Computed values

When tetragonal AlTaO4 (aluminum tantalate) (space group P-4m2) is calculated with MACE-MPA-0+D3(BJ) (machine-learned potential), the heat of formation is -3.0 eV per atom.